Computed values

Task: estimate the optB88-vdW//rev-vdW-DF2 result for H₂* on Al-terminated Ni₂Al₃(10-11) (remark: the same calculation in rev-vdW-DF2 missed its lab check on binding energies).
Answer: G_ads (harmonic), 10 Pa, 200 °C 0.62 eV, G_ads (harmonic), 10 Pa, 300 °C 0.75 eV and G_ads (harmonic), 10 Pa, 400 °C 0.88 eV